Formula  Functional  Remark  Thermochemical threshold energy at 0 K [eV]
the gas-phase dissociative electron attachment e⁻ + Hf(OH)4 → Hf(OH)3⁻ + OH  PBE0-D3(BJ)//ωB97X-D3(BJ)  not checked against measurements  5.05
the gas-phase dissociative ionization e⁻ + MoCl(PMe3) → Mo(PMe3)⁺ + Cl + 2 e⁻  r2SCAN-D4//ωB97X-D3(BJ)  not checked against measurements  10.01